Mn2WCo3Pt3Ni3 [P-1]
functional: HSE06
heat of formation: -0.35 eV atom⁻¹

CsK2I3 [P-3m1]
functional: vdW-DF
heat of formation: -2.00 eV atom⁻¹